How well do first-principles methods describe (NO2)ClO4 (C2/c)?

### Density
| source | value | notes |
|---|---|---|
| r2SCAN+rVV10 | 2.39 g/cm³ | calculated |
| r2SCAN+D4 | 2.34 g/cm³ | calculated |
| r²SCAN | 2.26 g/cm³ | calculated |
| expt. | 2.22 g/cm³ | solid |

### Formation energy
| source | value | notes |
|---|---|---|
| r2SCAN+rVV10 | -0.025 eV/atom | calculated |
| r²SCAN | 0.041 eV/atom | calculated |
| r2SCAN+D4 | -0.001 eV/atom | calculated |
| expt. | 37 kJ/mol, or 0.0479 eV/atom | formation enthalpy, solid |
| expt. | 8.7 kcal/mol, or 0.0472 eV/atom | formation enthalpy, solid, 298 K |